1. RbB$_{5}$C [No. 6], gap: G0W0, wavelength: 1550, thickness: 500: r2SCAN with independent particles and G0W0's gap, at 1550 nm refractive index n at 1550 nm (below the direct band gap) 2.42, birefringence at 1550 nm (if below the direct band gap) 0.023
2. Zn4SbPI2 [I-4], gap: G0W0, wavelength: 1550, thickness: 500: r2SCAN+rVV10 with independent particles and G0W0's gap, at 1550 nm refractive index n at 1550 nm (below the direct band gap) 2.60, birefringence at 1550 nm (if below the direct band gap) 0.024